* hexagonal CoSn (P6/mmm): DFT-r2SCAN (remark: the magnetic order is undecided) μ_0M 0.00 T
* K2Cd2SnP (Pmma): DFT-r2SCAN largest site-resolved magnetic moment 0.21 Bohr magnetons, μ_0M 0.00 T, magnitude of the spin polarisation P at the Fermi energy 0.0 %, ferromagnetic stabilization energy relative to the lowest competing magnetic order -10 meV per magnetic atom
* LiFeCr2O6 (R3): r²SCAN+U crystallographic density D_x 4.66 g/cc, E_compound − E_competing phases 130 meV atom⁻¹, total density of states (TDOS) at E_F 0.08 per eV per atom
* tetragonal SrIn₄ (I4/mmm), wavelength: 300, thickness: 10: PBEsol, for the best-conducting or the mean polarisation first plasmon energy E_p (best-conducting or mean polarisation) 10.58 eV
* LiCuTa2O6 (R3): HSE06, of the electrons alone, at long wavelengths refractive index anisotropy (Δn) 0.015, optical refractive index 2.240
* monoclinic (NF₃)(BrF₅) (Cm): DFT-HSE06 computed lowest direct bandgap 5.66 eV
* tetragonal BaAl₂S₄ (barium thioaluminate) (I422): DFT-HSE06 computed electronic band gap 4.93 eV [experiment: BaAl2S4 (cubic, Pa-3): band gap = 4.1 eV]
* tetragonal SrCd₂In (P4/mmm): DFT-PBEsol average volume per atom 26.5 A^3/atom
* BaAl2F8 (C2/m): DFT-r2SCAN crystallographic density D_x 3.77 g/cc, E_compound − E_competing phases 19 meV atom⁻¹, energy of cohesion 5.46 eV atom⁻¹
* monoclinic UB₂O₆ (uranyl metaborate) (C2/c): DFT-PBEsol high-frequency dielectric constant ε_∞ 3.29, lowest optical phonon frequency at Γ 16 cm^-1, highest optical phonon frequency for q → 0 including the nonanalytic term 1548 cm^-1, total width of the hyperbolic bands 534 cm^-1, frequency of the softest polar mode 117 cm^-1
* orthorhombic Tl₂CdTe₂ (Cmc2₁): DFT-HSE06 computed lowest direct bandgap 1.78 eV
* KNb2ReSe6 (P-6): r²SCAN+rVV10 magnetization M 0.00 μB/atom